Computed values

At the r2SCAN meta-GGA level, the (01-18) surface of Fe6CoSi (space group R3m) (slab: large) shows a r²SCAN ΔE$_{ads}$(H) of -0.73 eV, a r²SCAN ΔE$_{ads}$(N) of -1.29 eV and a difference in adsorption energies (H minus N) at the r²SCAN level of 0.56 eV. According to r²SCAN+rVV10, GeI$_8$In$_2$ (space group C2/m, no. 12) has a B$_0$ of 10 GPa. According to r²SCAN+rVV10, Cu$_2$MnTe$_3$ (space group P2$_1$/m, no. 11) has an interlayer sliding barrier of 4.50 meV/Å^2 and a barrier height for layer gliding (at the higher-barrier gap where there are two) of 4.50 meV/Å^2. According to r²SCAN+rVV10, the (031) surface of IrSr$_3$ (space group Pnma, no. 62) has an E$_{vac}$ − E$_F$ of 2.76 eV. At the r2SCAN meta-GGA level, AsO$_4$SrTl (space group P2$_1$2$_1$2$_1$, no. 19) shows an electronic dielectric permittivity ε$_{el}$ (r2SCAN meta-GGA) of 3.78. According to r2SCAN meta-GGA, Mg36C (space group P-3m1) (no spin) has a formation energy per atom of 0.03 eV atom⁻¹. According to HSE06 hybrid DFT, HfO$_6$Pb$_2$Zr (space group Cm, no. 8) has a calculated electronic band gap of 3.69 eV. At the r²SCAN+rVV10 level, Li$_3$Sc$_5$Te$_8$ (space group R$\bar{3}$m, no. 166) shows a B$_0$ of 49 GPa. At the r²SCAN+rVV10 level, the (10$\bar{1}$0) surface of CuPb$_3$Zr$_5$ (space group P6$_3$/mcm, no. 193) shows an E$_{vac}$ − E$_F$ of 4.36 eV. According to r2SCAN meta-GGA, the (100) surface of Al$_5$Fe (space group I4/mcm, no. 140) has a surface energy per unit area of 1.46 J/m^2. At the r²SCAN+rVV10 level, C$_2$F$_5$LaN$_4$Sr$_3$ (space group P1, no. 1) shows a formation energy per atom of -2.54 eV atom⁻¹. According to r2SCAN meta-GGA, the (102) surface of GaGe$_2$Li$_5$O$_8$ (space group P2$_1$, no. 4) has a valence band maximum below the vacuum level of 5.73 eV.